Computed values

Within Boltzmann equation in PET-MAD, on a structure that the potential relaxed and DFT didn't, 2H-CuInO2 [P63/mmc] (temperature: 300, grain: 50) is found to have a direction-averaged κ_L for 50 nm grains at room temperature from the phonon BTE with an MLIP of 7.80 W/(m K).